Computed values

crystal  space group  theory  calculated energy band gap [eV]
GaMgY3Zn  Cm  PBEsol  0.0